AgScY [#107] by r2SCAN => states at the Fermi level per eV per atom of its element (Y 4d) 0.81, states at the Fermi level per eV per atom of its element (Sc 3d) 0.87, states at the Fermi level per eV per atom of its element (Ag 4d) 0.062
Co2ErSi2 [#139] by r2SCAN => interband ε2 (0.5 eV) 46, interband ε2 (0.75 eV) 47, interband ε2 (1 eV) 29, interband ε2 (1.25 eV) 23, interband ε2 (1.5 eV) 18, interband ε2 (2 eV) 14
CaSi6Sr2 [#191] by r2SCAN => mean Bader charge (Sr) 1.30 e, mean Bader charge (Ca) 1.37 e, mean Bader charge (Si) -0.66 e
RhRu2U [#123] by r2SCAN => resistivity times mean free path along worst axis 10.4 ×10⁻¹⁶ Ω m²
Ba3Ge2Zn2 [#12] by r2SCAN => nearest neighbours (Zn–Ge) 2.61 Å, nearest neighbours (Ba–Zn) 3.31 Å
CaFeN4Ta2 [#63] by r2SCAN => field gradient Vzz (Ca) 2.99 ×10²¹ V/m², field gradient's asymmetry (Ca) 0.14, quadrupole coupling size (Ca) 2.95 MHz, highest NQR line (Ca) 0.632 MHz, field gradient Vzz (Fe) -3.27 ×10²¹ V/m², field gradient's asymmetry (Fe) 0.86
Au2O4Sc [#15] by r2SCAN => field gradient Vzz (Sc) 2.39 ×10²¹ V/m², field gradient's asymmetry (Sc) 0.76, quadrupole coupling size (Sc) 12.7 MHz, highest NQR line (Sc) 2.56 MHz
SrAgSF [P4/nmm] by r2SCAN => nearest neighbours (Sr–F) 2.48 Å, nearest neighbours (Ag–S) 2.69 Å